{"formula": "SrCaIr₂Si₂", "sg": "P4mm, #99", "xc": "DFT (PBEsol)", "elastic stiffness c33 [GPa]": 31.20, "elastic stiffness c44 [GPa]": 39.73, "Drude ħω_p (rms average over x, y and z) [eV]": 3.691, "unscreened plasma energy in the basal plane [eV]": 3.374, "Drude plasma frequency for light polarized along c [eV]": 4.254, "direction-averaged ρλ [10⁻¹⁶ Ω m²]": 15.73}
{"formula": "RhSn2", "sg": "I4/mcm", "case": "+1% biaxial strain in the (110) plane", "xc": "r2SCAN meta-GGA", "strain along the (110) plane normal [%]": -0.807}
{"formula": "In₂Al₅P₇", "sg": "R3m, #160", "xc": "HSE06 hybrid DFT", "theoretical Eg (direct) [eV]": 2.794}
{"formula": "Ca₂Co₄B₄ON", "sg": "Cmmm, #65", "case": "under uniaxial strain of +2.4% in the [100] direction, other dimensions fixed", "xc": "CHGNet 0.3.0 (machine-learned potential)", "softest optical mode frequency at q = 0 (negative if unstable) [cm-1]": -117.6}
{"formula": "Hf₂MoNi", "sg": "P4/mmm, #123", "xc": "HSE06 hybrid DFT", "volume per atom [Å³ per atom]": 17.2}
{"formula": "Ta₂NbRe", "sg": "Fm-3m, #225", "xc": "HSE06 hybrid DFT", "theoretical band-gap energy [eV]": 0.00}
{"formula": "CsTl₂InCl₆", "sg": "R3, #146", "xc": "DFT (PBEsol)", "electron band mass [m_0]": 1.66}
{"formula": "NiAs-type ScTe", "case": "uniaxially strained by -1.5% along [11-20]", "xc": "PET-MAD-S 1.6 (machine-learned potential)", "remark": "without LO-TO splitting", "highest optical phonon frequency at Γ [cm-1]": 221}
{"formula": "LaPt3Al2", "sg": "P6/mmm", "case": "+2.25% shear strain between [0001] and [11-20]", "xc": "DFT (PBEsol)", "theoretical band-gap energy [eV]": 0.00}
{"formula": "ZnHg₂SSe₂", "sg": "Cmc2₁, #36", "xc": "DFT (PBEsol)", "B0 [GPa]": 59}
{"formula": "Nb2W3Mo4", "sg": "P-3m1", "xc": "N12", "density of states N(E) averaged over approximately EF ± 0.2 eV [states/eV per atom]": 0.477}
{"formula": "V₂Al₃", "sg": "P-1, #2", "xc": "HSE06 hybrid DFT", "theoretical band-gap energy [eV]": 0.00}
{"formula": "ordered ZnS₀.₅Se₀.₅", "sg": "P3m1, #156", "case": "uniaxially strained by +1.5% along [0001]", "xc": "MACE-MPA-0 (machine-learned potential)", "volume per atom [Å³ per atom]": 22.2}
{"formula": "CaMnSe₂O₈", "sg": "C2/m, #12", "xc": "r2SCAN meta-GGA", "theoretical band-gap energy [eV]": 2.09}
{"formula": "B₂Al₂P₃Sb", "sg": "R3m, #160", "xc": "HSE06 hybrid DFT", "volume per atom [Å³ per atom]": 17.2}
{"formula": "AgAuS", "sg": "P21/m", "xc": "r²SCANh", "theoretical Eg (direct) [eV]": 0.904}